Crystal, Space group, Method, Average volume per atom [Å3/atom]
Li4CuAlS4, I-42m, GGA-PBE, 17